Computed values

a-InGaO (In:Ga = 2:1), O atom (bonded to 2 In and 2 Ga at 1.89 to 2.27 Å), quenched, defect-free, sample ID 3 by HSE06 on r2SCAN geometries (remark: such values missed their lab check; a learned potential made the glass; the sign means little, as η is near 1) -> quadrupole coupling C_Q of ¹⁷O 3.20 MHz
a-InZnO (In:Zn = 2:1), Zn atom (bonded to 4 O; 2.25 Å from the defect) at an O vacancy (charge +2; the missing O was bonded to 2 In and 2 Zn; nearest metals Zn at 2.0 Å, In at 2.2 Å, Zn at 2.3 Å, In at 2.4 Å and In at 3.6 Å) by r2SCAN (remark: such values missed their lab check; a learned potential made the glass; includes a lasting rearrangement of the glass) -> quadrupole coupling C_Q of ⁶⁷Zn -19.3 MHz, field-gradient asymmetry η 0.88
wurtzite GaN (No. 186), Cd-for-Ga substitution neighboring a Cd-for-Ga substitution (Cd_Ga–Cd_Ga), charge +1, spin 3/2, about C1 symmetry, nucleus: Ga with 4 N at 1.90 to 1.96 Å, 4.09 Å from the atom with the most spin by DD-PBE0 on HSE06 geometries (remark: the isotropic part lacks core polarization) -> isotropic ⁶⁹Ga hyperfine coupling a -32.4 MHz, axial ⁶⁹Ga hyperfine coupling b (A∥ = a + 2b) 0.96 MHz
HfO2(-111) (monoclinic, hydroxylated, terminal OH 2.3/nm², bridging OH 2.3/nm²), those unreacted O-H bonds that were held in place (2 per cell) around the step O-H* + RuCp2 → O-Ru(C5H5)* + CpH, supercell cross-section 1.3 nm² by finite-field PBEsol (remark: not checked against measurements; each bond is taken as a local mode) -> summed infrared intensity of their stretches (before the step, field normal to the surface) 41 km/mol
ordered AlSb0.125As0.875 (No. 216), Ge-for-Al substitution (Ge_Al), ordered alloy, 16e, first shell 3 As and 1 Sb at 2.49 Å on average, optimal growth conditions for the defect, Δμ_Ge = 0 eV, Δμ_Al = -0.54 eV (elemental reference) by r2SCAN with HSE06 band edges (remark: not checked against measurements) -> formation energy with Fermi level at valence band top (charge +1) -0.18 eV, formation energy with Fermi level at valence band top (charge -1) 3.35 eV, formation energy with Fermi level in mid gap 0.65 eV
O-deficient, C-doped monoclinic HfO2 (P21/c), 3.12% of anion sites holding C and 3.12% of O sites empty for charge neutrality, Hf32C2O60 supercell, zero stress by r2SCAN+rVV10 (remark: not checked against measurements) -> shortest edge of the pseudocubic cell 5.120 Å, middle edge of the pseudocubic cell 5.175 Å, longest edge of the pseudocubic cell 5.302 Å
bixbyite In2O3 (Ia-3), interstitial Ni, charge +2, 2 unpaired electrons, no free-carrier scattering, 1e20 defects/cm³ by HSE06 (partly with r2SCAN force constants) + T-matrix and Boltzmann transport (remark: the same calculation in r2SCAN missed its lab check on dopants that give free carriers; the defect's scattering is probably a little low; leaves out scattering by the defect's spin or reorientation) -> mean phonon-defect scattering rate from the force-constant change alone (0.5 THz) 0.029 ns⁻¹, mean phonon-defect scattering rate from the force-constant change alone (1 THz) 0.55 ns⁻¹, mean phonon-defect scattering rate from the force-constant change alone (1.5 THz) 3.5 ns⁻¹, mean phonon-defect scattering rate from the force-constant change alone (2 THz) 15 ns⁻¹, mean phonon-defect scattering rate from the force-constant change alone (3 THz) 82 ns⁻¹, mean phonon-defect scattering rate from the force-constant change alone (4 THz) 100 ns⁻¹
gaseous AlF3(SMe2), name: (dimethyl sulfide)trifluoroaluminium by binary-encounter-Bethe (BEB) theory on G0W0 levels//ωB97X-D3(BJ) (remark: not checked against measurements) -> electron-impact ionization rate coefficient (Maxwellian electrons, kT = 2 eV) 1.1e-16 m³/s, electron-impact ionization rate coefficient (Maxwellian electrons, kT = 3 eV) 1.3e-15 m³/s, electron-impact ionization rate coefficient (Maxwellian electrons, kT = 5 eV) 1.2e-14 m³/s, electron-impact ionization rate coefficient (Maxwellian electrons, kT = 10 eV) 8e-14 m³/s
initially unpassivated, dimerized germanium (100) in the buckled p(2×2) structure, after adsorbing 9.4 sulfur atoms per nm², reaction S(g) → S(surface), 1.28 nm^2 surface supercell by HSE06//r2SCAN+rVV10 (remark: r2SCAN+rVV10 missed its lab check on metals; a rebuilt layer, which a real surface needn't reach) -> mean reaction energy (from zero up to this coverage) -3.85 eV
rutile SnO2 (P42/mnm), Ir on Sn's site, charge +2, spin 1/2, about D2h symmetry, nucleus: Sn with 6 O at 2.04 to 2.16 Å, 3.75 Å from the atom with the most spin, mean of 4 alike by DD-PBE0 on HSE06 geometries -> net spin on the atom (in its Voronoi cell) -0.001 electrons
W (Pm-3n), C trapped at a vacancy, the lowest of the inequivalent W sites, vacancies in equilibrium, under 1 bar each of CH4 and H2, if no compound forms by PBEsol on rescaled r2SCAN geometries (remark: not checked against measurements) -> log10 of the solubility in C atoms per host atom (100 °C) -56.2, log10 of the solubility in C atoms per host atom (400 °C) -28.4, log10 of the solubility in C atoms per host atom (800 °C) -15.3
clean TiN(100) surface, F atom (bonded to Ta) of intact adsorbed TaF5, adsorbed at an areal density of 0.86/nm² by PBEsol ΔSCF on r2SCAN+rVV10 geometries (remark: not checked against measurements) -> core-level F 1s binding-energy shift (relative to F bonded to Ta in gaseous TaF5, a mean over 5 such atoms, after adding the adsorbate-free surface's work function) -5.29 eV
Si vacancy near the SiO2/Si0.75Ge0.25(001) interface (Si0.75Ge0.25 strained to Si), 3.5 Å from interface 1 on the Si0.75Ge0.25 side, at a site with 1 Ge and 3 Si nearest neighbours by HSE06 (remark: one site in one model; the defect moves or rebonds away from this site) -> net spin moment (charge state +2) 0.00 μB, shortest distance across the vacancy, Si-Si (charge state +2) 2.37 Å
O2Si, lattice Si atom given an initial recoil energy, α-quartz type, 4-fold O coordination, 180 atoms per supercell, 0 K, a single 35.7 eV knock-on event about 3° off [10-10], at 50° to the vector to a bonded atom, aimed 1.0 Å wide of the O atom 4.0 Å downrange by r2SCAN (remark: not checked against measurements) -> energy stored in the relaxed damage 6.28 eV
an O vacancy with added F near the interface of amorphous SiO2 on β-Ga2O3(-201), 1.0 Å into the β-Ga2O3 from interface 1 by r2SCAN (remark: one site in one model; not checked against measurements) -> binding energy (positive if bound) relative to interstitial F 5.7 Å into the amorphous SiO2 (Fermi level at the VBM of β-Ga2O3) 1.17 eV, binding energy (positive if bound) relative to interstitial F 5.7 Å into the amorphous SiO2 (Fermi level at mid-gap of β-Ga2O3) 1.82 eV, binding energy (positive if bound) relative to interstitial F 5.7 Å into the amorphous SiO2 (Fermi level at the CBM of β-Ga2O3) 1.35 eV
decomposition of IrCl(CO)3* to IrCl(CO)2* + CO* on CH3CH(CH2)CH3-covered Al/Ir-terminated IrAl(110) at 2.0 CH3CH(CH2)CH3/nm², cell cross-section 1.02 nm^2 by harmonic transition-state theory on RPBE//rev-vdW-DF2 (remark: may be too fast, as any rise to the separated fragments isn't counted; further bonds break past the saddle) -> log10 of the reaction probability per collision from the gas (300 °C, if the layer doesn't block it) 0.0
CH3(ads) → CH2(ads) + H(ads) on Rh(211) (CH3 precoverage 7.5 nm⁻²), cell cross-section 1.07 nm^2 by harmonic transition-state theory on RPBE//rev-vdW-DF2 (remark: an adsorbed state may be short-lived; the layer rearranges into a higher form than its reference, and a lower one may exist) -> log10 of the backward rate constant in s⁻¹ (300 °C, per site at unit coverages) 8.4
amorphous In-Ga-Zn oxide (In:Ga:Zn = 2:1:1), O atom (neighbours Ga at 1.88 Å (which has 4 O), Ga at 2.01 Å (4 O), Zn at 2.07 Å (4 O), In at 2.24 Å (5 O); 2.52 Å from the defect) at an O vacancy (charge +2; the missing O was bonded to 2 Ga and 1 Zn; nearest metals Ga at 1.8 Å, Zn at 1.9 Å, Ga at 2.7 Å, Ga at 2.7 Å and Ga at 3.4 Å) by LAK ΔSCF on r2SCAN geometries (remark: not checked against measurements; a learned potential made the glass; without the cell's charged background, about 0.2 eV higher per unit of positive charge) -> core-level O 1s binding-energy shift (relative to its element's mean in the defect-free film) 1.10 eV
the reaction Al(CH3)* → Al* + CH3* on Al-terminated γ-TiAl(110) precovered with 11.0 C per nm², 1.37 nm² cell by optB88-vdW//rev-vdW-DF2 (remark: the same calculation in rev-vdW-DF2 missed its lab check on clean surfaces' barriers; the surface itself rearranges; the layer rearranges into a lower form than its reference; the layer has a lower arrangement that the search missed; the saddle has no imaginary mode on a rigid slab; counts from the reactant's rearranged layer; may include a further rebuilding of the surface) -> activation barrier from the adsorbed reactant 1.09 eV
aqueous-phase HF2⁻ attack cleaving the Zr–N linkage of the ZrF3-NH2 cluster representing an oxidized zirconium nitride surface, 3 extra explicit H2O, [etchant] = 1 M, incoming ligand coordinates to the metal first by ωB97M-V/SMD//B3LYP-D4 (remark: this method missed its lab check; includes the metal's uptake of water; the metal may hold too few waters) -> electronic energy of the product complex relative to the separated reactants -288.2 kJ/mol
Si (No. 194), hexagonal-diamond structure, in shear on (0001) along [1-100], other stresses relaxed by r2SCAN -> strain normal to the plane (at 1.4% shear strain) 0.0 %, strain normal to the plane (at 3.5% shear strain) 0.0 %, strain normal to the plane (at 7% shear strain) 0.0 %, strain normal to the plane (at 10.5% shear strain) -0.1 %, strain normal to the plane (at 14% shear strain) -0.1 %, strain normal to the plane (at 17.5% shear strain) -0.2 %
bare monoclinic ZrO2(-111), surface Zr atom (bonded to 6 O, and to S of the adsorbate; 1.1 Å below the adsorbate-free surface's top heavy atom) beside intact adsorbed BuSH, coverage 0.75 per nm² by PBEsol ΔSCF on r2SCAN+rVV10 geometries (remark: its lab check passed, but had no case like this; at best metastable, as a reacted form is lower; less sure for a transition metal in a compound) -> core-level Zr 3d5/2 binding-energy shift (relative to the substrate's own line) 0.05 eV
(Mg, Zr)-codoped w-GaN with Mg on 16.7% and Zr on 16.7% of cation sites, (0001) epitaxial film, biaxial strain of -2%, alloy modelled by one Ga32Mg8Zr8N48 SQS, spatially uniform P reversal passing through hexagonal BN-like layers by LDA (remark: not checked against measurements) -> switching barrier 443.2 meV per formula unit, energy of the reversed state relative to the start, with the dopants left in place -1.4 meV per formula unit, spontaneous polarization (half the charge switched along c) 131.1 μC/cm²
NH3-assisted hydrolysis of the Ge–Ge bond in the germanium cluster model Ge(OH)3-GeH3 in aqueous solution, plus 3 explicit H2O, etchant conc. 1 M, proceeding associatively by ωB97M-V/C-PCM//B3LYP-D4 (remark: this method missed its lab check) -> Gibbs energy of the reactant complex relative to the separated reactants (25 °C) 19.0 kJ/mol, Gibbs energy of the first transition state relative to the separated reactants (Ge-O forms and H transfer, 25 °C) 43.4 kJ/mol, Gibbs energy of the first intermediate relative to the separated reactants (adduct, 25 °C) 36.2 kJ/mol, Gibbs energy of the second transition state relative to the separated reactants (Ge-Ge breaks, 25 °C) 89.2 kJ/mol, Gibbs energy of the second intermediate relative to the separated reactants (with the bond broken and a new group on the center, 25 °C) 93.5 kJ/mol, Gibbs energy of the third transition state relative to the separated reactants (H transfer, 25 °C) 102.8 kJ/mol
H interstitial (H_i) near the interface, m-ZrO2(001) on a-SiO2, distance 0.7 Å into a-SiO2 from interface 1, bonding: 1 O (charge +1), 1 Si (charge -1), EF = VBM of m-ZrO2, referenced to H2 molecules by r2SCAN (remark: one site in one model; its depth differs with its charge; not checked against measurements) -> formation energy (charge +1) -3.14 eV
bilayer of MoSiGeN4 (N-Ge-N-Mo-N-Si-N from the bottom) on MoSi2N4 in AbBcBbA BaAcAaB stacking, stacking listed bottom to top, anions in uppercase, layers strained to a common in-plane lattice constant by optB86b-vdW (remark: not checked against measurements) -> calculated band gap 0.92 eV
In-Ga-Zn oxide (amorphous, 2:3:1 metal atomic ratio), Ga atom (bonded to 4 O; 2.73 Å from the defect) at interstitial H (charge -1; as H on metal; nearest metals Ga at 1.6 Å, Ga at 2.3 Å, Ga at 2.5 Å, Ga at 2.7 Å and Ga at 3.0 Å) by HSE06 on r2SCAN geometries (remark: such values missed their lab check; a learned potential made the glass; usually not the lowest form at this charge; the sign means little, as η is near 1) -> quadrupole coupling C_Q of ⁷¹Ga 21.2 MHz
Pca2_1 Hf0.5Zr0.5O2(001) ferroelectric capacitor with RuAl(110) top and bottom electrodes in short circuit, 8 cation planes thick, ordered alloy, CsCl-type RuAl strained to fit the film, abrupt single-domain model, polarization counted from cubic fluorite, with 1/2 O removed and 1/2 F added for each outermost cation at its top interface, polarized away from the top interface by r2SCAN+rVV10 (remark: not checked against measurements) -> shift of the top interface's electron barrier from the stoichiometric interface's -0.11 eV
amorphous Al2O3 film on amorphous SiO2, O atom (bonded to 1 H at 1.02 Å, 1 Si at 1.75 Å and 1 Al at 1.85 Å; bonded to the added H; 0.5 Å into the amorphous SiO2 from the interface) at interstitial H (charge +1; 0.1 Å into the amorphous Al2O3 from the interface) in a stack by PBEsol ΔSCF on HSE06 geometries (remark: atoms' shifts narrowly missed their lab check; one small model of the interface; includes a wider rearrangement of the stack) -> core-level O 1s binding-energy shift (relative to the same atom without the defect) 2.25 eV, initial-state part of the O 1s shift (relative to the same atom without the defect) 2.14 eV, final-state (screening) part of the O 1s shift (relative to the same atom without the defect) 0.11 eV
a-InGaO (In:Ga = 1:5), O atom (bonded to 4 Ga at 1.86 to 2.30 Å), quenched, defect-free, sample ID 4 by r2SCAN (remark: such values missed their lab check; a learned potential made the glass) -> quadrupole coupling C_Q of ¹⁷O -3.13 MHz, field-gradient asymmetry η 0.63
the gas-phase protolysis SiH3N(CH3)2 + HBr → SiH3Br + HN(CH3)2 by CCSD(T)//ωB97X-D3(BJ) -> reaction enthalpy at 298 K -35.6 kJ/mol
ordered Mg0.25Zn0.75Se (No. 215), O interstitial defect (O_i), alloy with ordered site occupancies by DD-RSH-CAM (remark: a lower state may be missing; this method missed its lab check) -> transition level above valence band (+1/0) 0.47 eV, transition level below conduction band (+1/0) 2.91 eV, transition level above valence band (0/-2) 2.19 eV, transition level below conduction band (0/-2) 1.18 eV